Calculated properties

Compound	Space group	Functional	Result
AgScS2	P-3m1	DFT-r2SCAN	high-frequency dielectric constant ε_∞ (r2SCAN) 9.12
Gd2SnS2I4	P-3m1	r2SCAN+rVV10	highest magnetic moment on any atom 6.97 μ_B; saturation magnetisation μ_0M_s 0.00 T; E(lowest non-FM order) − E(FM) -1 meV per magnetic atom
BaAlSiH	P3m1	DFT-HSE06	computed energy gap 1.19 eV
TlSb(BO3)2	R-3	r2SCAN, harmonic	r2SCAN-calculated lowest optical vibrational frequency at Γ (minus sign for imaginary modes) 55 cm-1; r2SCAN frequency of the highest-lying Γ phonon before the LO-TO correction 1240 cm-1; softest cell-doubling zone-boundary phonon in r2SCAN (imaginary frequencies given as negative) 38 cm-1; largest imaginary phonon frequency (r2SCAN, given as negative, 0 if none) 0 cm-1; maximum phonon frequency (r2SCAN) 1379 cm-1; r²SCAN mean phonon frequency 515 cm-1